- hcp zirconium(112̄0) slab, thickness t = 6.5 Å: r2SCAN meta-GGA (remark: doubtful: it includes the strain energy of another functional's geometry) surface energy 1.77 J/m2; vs experiment: Zr (α (hcp), P63/mmc): mean surface energy 1.9 J/m²
- orthorhombic Au1 Cu1 Sn2(001) slab (Pnnm), thickness t = 6.6 Å: DFT (PBE) surface energy 0.73 J/m2
- TiHfCN (R3m), (11-20) surface, 6.3 Å film: MACE-MPA-0 (machine-learned potential) surface energy 2.90 J/m2
- hexagonal lutetium oxide(0001) slab, thickness t = 11.5 Å: DFT (PBEsol) (remark: doubtful: it includes the strain energy of another functional's geometry) surface energy 0.92 J/m2